Calculated properties

Ag2O3 (Fdd2) by r²SCAN+U => D_calc 7.00 g/cm^3; vs observed: density 7.084 g/cm³